At the DFT (PBEsol) level, the (110) surface of RuPt3 in P4/mmm (9.7 Å film) shows an electron work function of 5.57 eV.
At the DFT (PBEsol) level, Mn<sub>2</sub>ZnO<sub>6</sub> in P-31m shows a stiffness matrix element C13 of 100.9 GPa, a stiffness matrix element C33 of 191.0 GPa, a stiffness matrix element C44 of 57.75 GPa, a maximum spin magnetic moment on a single atom of 1.921 μ_B, a VRH Poisson's ratio of 0.307 and a longitudinal acoustic velocity (polycrystalline average) of 7.006 km s⁻¹.
According to r²SCAN+D3(BJ)-ATM, LiBa4Ta3O12 in Im-3m has a theoretical largest spacing between adjacent energy levels near the Fermi level of 3.395 eV and a theoretical E<sub>LUMO</sub> − E<sub>HOMO</sub> of 3.395 eV.
At the GAM level, a neutral cobalt monovacancy (next to 1 Al and 7 Ga) in Co<sub>6</sub>Ga<sub>5</sub>Al in Cmmm (36-atom cell, from the pure elements) (remark: doubtful: it includes the strain energy of another functional's geometry) shows an E<sub>f</sub> of 1.40 eV.
According to MACE-MPA-0 (machine-learned potential), Sr<sub>2</sub>Zn<sub>2</sub>GeSn in P-6m2 has a K<sub>0</sub> of 44 GPa.
According to r²SCAN+rVV10+SOC, Te substituting for Se (site 6 of 6) in TiMo2Se6 in P3m1 (1 in 24) has a N(E) within ~0.4 eV of E<sub>F</sub> of 0.201 states/eV per atom.
According to hybrid DFT (HSE06), ScZr<sub>5</sub>Ru<sub>4</sub> in P4/mmm (remark: doubtful: it includes the strain energy of another functional's geometry) has an E<sub>f</sub> of -0.65 eV/atom.
According to DFT (r2SCAN), BaAgSbSe<sub>3</sub> in P2<sub>1</sub>/m has an E<sub>f</sub> of -0.94 eV/atom.